First-principles data

At the optB88-vdW level, a (100)-oriented TaNb2C3 surface [P4/nmm] (7.9 Å film) shows a calculated band gap of 0.00 eV.

According to GGA-PBEsol, a (11-20)-oriented PdCu surface [R-3m] (9.4 Å film) (remark: doubtful) has a D(E) averaged from about 0.2 eV below to about 0.2 eV above EF of 0.507 states/eV per atom.

At the r²SCAN level, a (110)-oriented WRhPt surface [I4mm] (11.7 Å film) shows a γ_surf of 2.83 J/m².

At the DFT-LDA level, the (101) surface of CsRh2As2 [I4/mmm] (3.8 Å film) shows a work function φ of 4.16 eV.